First-principles data

Formula  Space group  System  experiment  Theory  Remark  ΔHf [eV per atom]
Ba3Mn4Bi6Sb2  No. 55  -  -  PBE  -  -0.15
SnGeS2Se2  -  2D sheet  -  PBEsol  -  -0.25
SiPI  No. 46  -  -  PET-MAD-S 1.6+D3(BJ) (machine-learned potential)  doubtful: it relaxed to a cell whose proportions differ from the given one's by over 8%  0.02
La2RuGaO6  No. 87  -  -  PBE  doubtful: it includes the strain energy of another functional's geometry  -2.27
ordered Ge0.375Si0.625  No. 156  -  -  PET-MAD-S 1.6 (machine-learned potential)  -  0.02
BP  P-6m2  -  BP (cubic, F-43m): formation enthalpy = -27.6 kcal/mol, or -0.598 eV/atom (298 K)  r²SCAN  doubtful: it includes the strain energy of another functional's geometry  -0.10
CuO2  Cmcm  -  -  PBE  doubtful  -0.03
SnC3O8  No. 5  -  -  WC  doubtful: it includes the strain energy of another functional's geometry  -1.08
TaNbC2  R-3m  -  -  PBEsol  -  -0.67
ordered Al1.5In0.5O3  No. 146  -  -  SevenNet-l3i5 (machine-learned potential)  -  -2.60
V9W4As  No. 194  -  -  PBE  -  0.16
HfCoSi2  No. 47  -  -  PET-OMat-S (machine-learned potential)  -  -0.37
Ni2MoWSi8  No. 21  -  -  TPSS  doubtful: it includes the strain energy of another functional's geometry  -0.08
CsRbLiInCl6  F-43m  -  -  LDA  -  -2.10
CsCaHfNbO6  No. 216  -  -  LDA  -  -3.20
LiSnVO4  No. 74  -  -  PBE+U  -  -2.33